DFT results

compound & space group & system & functional & calculated band gap [eV] \\
\hline
trigonal CsAgPbF6 & P312 & - & HSE & 3.04 \\
RbCdSbBr6 & P312 & - & HSE & 3.80 \\
SnGeSSe3 & P3m1 & - & r²SCAN+D3(BJ) & 0.35 \\
Pb5SSe3Te & R3m & - & r²SCAN & 0.73 \\
monoclinic Mg2HfTiN4 & P2/m & - & r²SCAN & 0.90 \\
orthorhombic Pt2PdSi & Fmmm & - & LAK & 0.00 \\
Nb2FePtSn2 & I-42d & +3% biaxial strain in the (100) plane & r²SCANh & 1.14 \\
monoclinic SrCaCuAl & Cm & - & HSE12 & 0.00 \\